Within HSEsol, a neutral Ca vacancy (4-fold site) in Ca2AsCl [P3m1] (under +1.5% of biaxial strain in the (0001) plane (on the ordered crystal's own axes), 36-atom cell) (remark: doubtful) is found to have a calculated widest DOS gap near the Fermi level E_F of 1.415 eV and a net spin magnetic moment per cell of 2 μ_B.
Zn substituting for Ga in GaSbP6 [R3m] (under +2% of biaxial strain in the (0001) plane (on the ordered crystal's own axes), 1 in 4) was studied in GGA-PBEsol, where its ΔE_sub equals 0.2 eV.
A substitutional calcium impurity at the lead site (Ca(Pb)) in PbFe₂ZrO₆ [R3] (substituted fraction x = 1/4) was studied in GGA-PBE, where its ΔE_sub equals -4.4 eV.
Within PET-MAD-S 1.6 (machine-learned potential), a Nb₂BP(112̄0) slab [P6₃/mmc] (t_film = 5.0 Å) is found to have a surface energy per unit area of 3.0 J/m².
a NiCu₂(111) slab [Fm3̄m] (t_film = 12.7 Å) was studied in PET-OMat-S (machine-learned potential), where its surface energy per unit area equals 1.2 J/m².
A neutral As-on-Sb antisite in In2GaAs2Sb [P3m1] (24-atom cell) was studied in GGA-PBEsol, where its average displacement of first-nearest-neighbor atoms away from the defect site equals -0.122 angstrom and its maximum host-atom displacement Δr_max equals 0.162 angstrom.
Within GGA-PBE, a 2D form of SnSSe (remark: doubtful) is found to have an E_vac − E_VBM of 6.2 eV.
Within optB88-vdW, an Al₂Si₂O₇(001) slab [C2/c] (t_film = 4.4 Å) is found to have an E_vac − E_CBM of 2.7 eV.
Within PBE+D3(BJ), a 2D form of ordered InSe₀.₅S₀.₅ [P3m1] (2 ML) is found to have an E_vac − E_CBM of 4.5 eV.
PbCdSSe [R3m] was studied in r²SCAN, where its calculated band gap equals 0.9 eV.
Within HSE06@PBE, Sb2Se2Te [R3m] (remark: doubtful: the step to a band edge, which was taken from another method's bands, may not hold here) is found to have a calculated energy of the lowest unoccupied state relative to the highest occupied state of 0.196 eV.
Within GGA-PBE, Si substituting for N (site 3 of 4) in Ga3AlN4 [Pm] (1 in 16) (remark: doubtful: the moment doesn't fit the electron count, so bands are partly filled on this k-mesh) is found to have a net spin magnetic moment per cell of 0.860 μ_B and a maximum spin magnetic moment on a single atom of 0.141 μ_B.